Computed values

According to DFT (r2SCAN), fcc thorium has a phonon energy at which the cumulative resistivity at 77 K reaches 50% of its total of 8.1 meV.